{"compound": "CuSi₂P₃", "space_group": "P3₁", "system": "(21̄1̄4) surface plane", "method": "r2SCAN+rVV10", "surface energy [J/m2]": 1.10}